First-principles data

Within r2SCAN, SnHf₂P (R3m) is found to have an electronic density of states at the Fermi level N(EF) of 0.36 per eV per atom.
Within r2SCAN, Ga₂Ir₃Ti₂ (R3̄m) is found to have a position of the reflectivity dip of 520 nm and a reflectance at the dip of 46 %.
Within r2SCAN, Ba6Zn2Al (Immm) is found to have a number of electrons in occupied 5p states per Ba atom of 6.0, a normalized first moment of the occupied Ba 5p projected density of states about EF of -14.43 eV, a number of electrons in occupied 3d states per Zn atom of 10, a normalized first moment of the occupied Zn 3d projected density of states about EF of -7.25 eV, a number of electrons in occupied 3p states per Al atom of 3.4 and a normalized first moment of the occupied Al 3p projected density of states about EF of -0.74 eV.
NbScMg₂O₆ (R3) was studied in r2SCAN, where its bulk modulus B equals 168 GPa.
Within r2SCAN, MoFePt6 (P4/mmm) is found to have a calculated band gap including spin-orbit coupling of 0.00 eV.
Ca3BiP (C2/c) was studied in r²SCAN+rVV10, where its first-neighbor distance r(Ca–P) equals 2.75 Å and its first-neighbor distance r(Ca–Bi) equals 3.19 Å.
Within HSE06, AmSiBO5 (P31) is found to have a calculated VBM–CBM gap of 3.43 eV.
Within r2SCAN, Al₄Au₃ScLa₂ (P4̄m2) is found to have a N(EF) with SOC of 0.62 per eV per atom.
Within r2SCAN, NbAmNaKO₅ (P4/nmm) is found to have a cell volume per atom of 14.9 Å³ per atom.
GaPtPd (Pnma) was studied in r2SCAN, where its Drude plasma energy ħΩ_p equals 4.61 eV, its rms band velocity at the Fermi level equals 5.33 ×10⁵ m/s, its bulk resistivity × electron mean free path equals 13.5 ×10⁻¹⁶ Ω m², its lowest plasma frequency ωp equals 3.81 eV, its maximum plasma frequency equals 5.11 eV and its product of resistivity and electron mean free path along the most favourable axis equals 11.8 ×10⁻¹⁶ Ω m².
Within r²SCAN+rVV10, PuTl₃Cl₆ (P2₁/c) is found to have a calculated VBM–CBM gap of 1.13 eV.
Within r2SCAN, Co₂CaSiC (Cmcm) is found to have a number of electrons in occupied 3d states per Co atom of 7.9, a normalized first moment of the occupied Co 3d projected density of states about EF of -2.16 eV, a number of electrons in occupied 3p states per Si atom of 3.2, a normalized first moment of the occupied Si 3p projected density of states about EF of -3.37 eV, a number of electrons in occupied 2p states per C atom of 3.3 and a normalized first moment of the occupied C 2p projected density of states about EF of -3.84 eV.
Within r²SCAN+rVV10, NaRbSe₃ (Cmc2₁) is found to have a smallest selenium–selenium separation d_min of 2.39 Å, a first-neighbor distance r(Na–Se) of 2.96 Å and a first-neighbor distance r(Rb–Se) of 3.41 Å.
Within r²SCAN+rVV10, C₈H₈FNO₂ (P2₁/c) is found to have an electron m* (∥ b) of 1.3 m₀.
Within r²SCAN+rVV10, C₂₀H₈Br₂O₂ (P2₁/c) is found to have an electron DOS effective mass of 2.7 m₀, a NC (300 K) of 1.1e+20 per cm³, a splitting between the lowest and second-lowest conduction bands of 0.00 eV, a hole mass of 5.3 m₀, a hole density-of-states effective mass of 6.3 m₀ and a valence band effective density of states Nv at 300 K of 4e+20 per cm³.
Within r2SCAN, PdBiCsF₆ (Cm) is found to have an electron m* (∥ b) of 0.78 m₀, an effective electron mass in the a direction of 0.99 m₀ and an electron mass parallel to the c-axis of 14 m₀.